Calculations on ZnGe2P (No. 25) with r2SCAN meta-GGA yield a mean atomic volume of 21.0 A^3/atom.
With r2SCAN meta-GGA, we obtain for Na2MnIr2S6 (C2/m) a mean atomic volume of 19.2 A^3/atom.
Calculations on ordered LiI0.25Br0.5Cl0.25 (No. 31) with r2SCAN+rVV10 yield a mean atomic volume of 25.0 A^3/atom.
With r2SCAN meta-GGA, we obtain for Rh2NiSb (Pmmn) a mean atomic volume of 14.4 A^3/atom.